Computed values

* rhombohedral Bi2KO6Sb in R3, #146, v_K[0], 40 atoms per supercell, pure elements as reference: SevenNet-l3i5 (machine-learned potential) (remark: doubtful: it relaxed to a cell whose proportions differ from the given one's by over 8%) ΔE_f 2.88 eV
* orthorhombic Al4PdRu3 in Pmmm, #47, v_Al[0] (next to 6 Al, 2 Pd and 6 Ru), 32 atoms per supercell, pure elements as reference: HSE (remark: doubtful: it includes the strain energy of another functional's geometry) ΔE_f 5.32 eV
* monoclinic S6TaW2 in Cm, #8, v_S[0] (site 4 of 6), 27 atoms per supercell, pure elements as reference: MACE-MPA-0 (machine-learned potential) (remark: doubtful: it includes the strain energy of another functional's geometry) ΔE_f 2.68 eV
* triclinic As6Ga5In3P2 in P1, #1, Cu_i[0], 32 atoms per supercell, pure elements as reference: HSE (remark: doubtful: it includes the strain energy of another functional's geometry) ΔE_f 1.91 eV
* monoclinic Al2GeMgN4 in Pm, #6, Mg_Ge[0], 32 atoms per supercell, pure elements as reference: r²SCAN+D3(BJ)-ATM ΔE_f 2.25 eV
* orthorhombic zinc metasilicate (ZnSiO3) in Pnma, #62, v_O[0] (4-fold site), 40 atoms per supercell, pure elements as reference: r²SCAN ΔE_f 5.93 eV
* ScTaCr4 in F-43m, neutral Cr vacancy, 24-atom cell, from the pure elements: r²SCAN ΔE_f 3.50 eV
* triclinic GaSSe in P1, #1, v_Ga[0] (next to 2 S and 2 Se), 36 atoms per supercell, pure elements as reference: SCAN+rVV10 (remark: doubtful: it includes the strain energy of another functional's geometry) ΔE_f 2.79 eV
* tetragonal AlCa2Ge3Zn4 in P-4m2, #115, Al_i[0], 40 atoms per supercell, pure elements as reference: PET-MAD-S 1.6 (machine-learned potential) (remark: doubtful: a label or description may not fit the structure that was computed) ΔE_f 2.45 eV
* tetragonal GaMg4Rh in I4/mcm, #140, v_Mg[0], 24 atoms per supercell, pure elements as reference: r²SCAN ΔE_f 1.22 eV
* SrMg4AgZn2 in R-3m, neutral Zn interstitial, 32-atom cell, from the pure elements: HSE (remark: doubtful: it includes the strain energy of another functional's geometry) ΔE_f -0.31 eV
* monoclinic AcNa2SbTe4 in P2/m, #10, Te_i[0], 32 atoms per supercell, pure elements as reference: GGA-PBEsol ΔE_f 0.41 eV
* rhombohedral CuS3SeSn2 in R-3m, #166, Sn_S[0], 28 atoms per supercell, pure elements as reference: r²SCAN+D3(BJ)-ATM ΔE_f 1.59 eV
* CrMn2Al in P4/mmm, neutral Mn vacancy, 32-atom cell, from the pure elements: r²SCAN (remark: doubtful) ΔE_f 12.58 eV
* tetragonal GaMoNi14 in P4/mmm, #123, v_Ni[0] (site 1 of 5), 32 atoms per supercell, pure elements as reference: r²SCAN ΔE_f 1.31 eV
* orthorhombic AgSn5 in Fmmm, #69, Ag_Sn[0] (site 2 of 3), 24-atom simulation cell, Sn-rich chemical potentials: rev-vdW-DF2 (remark: doubtful: it includes the strain energy of another functional's geometry) ΔE_f -0.85 eV
* tetragonal Hf3Ir2Mn in P4/mmm, #123, Ir_Mn[0], 24 atoms per supercell, pure elements as reference: r²SCAN (remark: doubtful) ΔE_f -1.26 eV
* cubic NbOSc3 in Pm-3m, #221, Nb_Sc[0], 40 atoms per supercell, pure elements as reference: r²SCAN ΔE_f 0.21 eV
* hexagonal LaSiZn in P63/mmc, #194, v_Zn[0], 24 atoms per supercell, pure elements as reference: r²SCAN ΔE_f 1.68 eV
* monoclinic Co3Ir3Mo2 in Pm, #6, Ir_Co[0] (site 1 of 3), 32 atoms per supercell, pure elements as reference: MACE-MPA-0 (machine-learned potential) ΔE_f -0.37 eV
* tetragonal AgIn4Ni in P4/mmm, #123, v_Ag[0], 24 atoms per supercell, pure elements as reference: DFT-LDA (remark: doubtful: it includes the strain energy of another functional's geometry) ΔE_f 0.73 eV
* rhombohedral C3Nb3Ta2Ti in R3, #146, N_i[0], 36 atoms per supercell, pure elements as reference: r²SCAN ΔE_f -2.56 eV
* triclinic As5In6Sb in P-1, #2, v_In[0] (next to 6 As), 24 atoms per supercell, pure elements as reference: GGA-PBEsol ΔE_f 1.77 eV
* tetragonal Fe4Mo in I4/m, #87, v_Fe[0], 25-atom simulation cell, Mo-rich chemical potentials: PET-OMat-S (machine-learned potential) ΔE_f 2.09 eV
* cubic Nb15Ru in Pm-3m, #221, v_Nb[0] (site 1 of 4), 32-atom simulation cell, Nb-rich chemical potentials: PET-OMAD-S (machine-learned potential) ΔE_f 2.74 eV
* Bi2S3Sb2Te3, v_Te[0] (6-fold site) in a sheet, 20 atoms per supercell, pure elements as reference: r²SCAN+rVV10 ΔE_f 1.40 eV
* triclinic Hf2S3Se5Zr2 in P1, #1, v_S[0] (site 3 of 3), 24 atoms per supercell, pure elements as reference: r²SCAN+D3(BJ) ΔE_f 4.53 eV
* monoclinic FePd6Zn5 in C2/m, #12, He_i[0], 24 atoms per supercell, pure elements as reference: GGA-PBEsol ΔE_f 3.89 eV
* tetragonal PdSi2Ti2 in P4/mbm, #127, Pd_Ti[0], 30 atoms per supercell, pure elements as reference: MS-B86bl (remark: doubtful: it includes the strain energy of another functional's geometry) ΔE_f 1.03 eV
* hexagonal AgZn5 in P-62m, #189, Zn_Ag[0], 36-atom simulation cell, Zn-rich chemical potentials: HSE (remark: doubtful: it includes the strain energy of another functional's geometry) ΔE_f 0.11 eV
* MgPd4Zn2Ga in P4/mmm, neutral Pd vacancy, 32-atom cell, from the pure elements: r²SCAN+rVV10 ΔE_f 1.82 eV
* trigonal Pt5SSe8Te in P3m1, #156, Se_Pt[0] (site 1 of 5), 45 atoms per supercell, pure elements as reference: SCAN+rVV10 (remark: doubtful: it includes the strain energy of another functional's geometry) ΔE_f 2.20 eV